PBE0-D3(BJ)/SMD//B3LYP-D4 gives the attack of HF(aq) that breaks the Si–N bond of Si(OH)F2-NHSiH3 (a cluster representing silicon nitride) (microsolvated by 3 extra waters, 1 mol/L etchant, associative route) (remark: this method missed its lab check; ωB97M-V's Si-N barriers are far below those from measured etch rates) a Gibbs energy barrier at 25 °C (largest rise from the reactants or any minimum reached first) of 36.3 kJ/mol and a log10 of the Eyring rate per bond in s⁻¹ (25 °C, 1 mol/L of etchant) of 6.4.
r²SCAN-D4/SMD//B3LYP-D4 predicts that the aqueous cleavage of the Si-O bond of Si(CH2SiH3)(OH)2-OSiH3 (a cluster model of a low-k film or a silane's monolayer) by H3PO4 (microsolvated by 3 extra waters, 1 mol/L etchant, associative route) (remark: this method missed its lab check) has a Gibbs energy barrier at 25 °C (largest rise from the reactants or any minimum reached first) of 73.7 kJ/mol and a log10 of the Eyring rate per bond in s⁻¹ (25 °C, 1 mol/L of etchant) of -0.1.